DFT results

LDA (VWN) run on Sc3In2N5 (Immm) finished: orientationally averaged effective hole mass (harmonic average) = 0.543 m_e
PBEsol run on tetragonal ruthenium cobalt silicide RuCoSi (P4/nmm), +3% (001) biaxial strain finished: net magnetization = 0.32 μB per atom